{"compound": "diamond cubic elemental silicon", "system": "C–S defect pair (C_i–S_Si), charge +1, spin 1/2, about Cs symmetry, nucleus: Si with 1 C at 1.89 Å and 3 Si at 2.35 to 2.43 Å, 1.89 Å from the atom with the most spin", "method": "DFT-HSE06", "remark": "the isotropic part lacks core polarization", "Fermi-contact hyperfine coupling a for silicon-29 [MHz]": 31.6, "axial component b of the ²⁹Si hyperfine tensor (A∥ = a + 2b) [MHz]": 0.94}